Simulation summary

TiGeO₄ (space group No. 14) | DFT-r2SCAN | Fröhlich polaron constant α of conduction electrons 2.93 | E_b (electron polaron) 230 meV | electron effective mass including polaronic renormalisation 2.7 m_0 | Frohlich coupling strength for holes 3.09 | hole polaron binding energy 243 meV | hole polaron effective mass 3.3 m_0
Lu2Mo3O12 (space group Pbcn) | DFT-r2SCAN | Fröhlich polaron constant α of conduction electrons 5.04 | E_b (electron polaron) 276 meV | averaged LO-phonon energy E_LO 51 meV
Tm₂BaO₄ (space group No. 62) | DFT-r2SCAN | Fröhlich polaron constant α of conduction electrons 2.28 | E_b (electron polaron) 151 meV | electron effective mass including polaronic renormalisation 1.0 m_0 | Frohlich coupling strength for holes 4.38 | hole polaron binding energy 302 meV | averaged LO-phonon energy E_LO 65 meV
beta-CrHgO₄ | DFT-r2SCAN | Fröhlich polaron constant α of conduction electrons 3.41 | E_b (electron polaron) 145 meV | Frohlich coupling strength for holes 2.94 | hole polaron binding energy 120 meV | hole polaron effective mass 2.8 m_0 | averaged LO-phonon energy E_LO 39 meV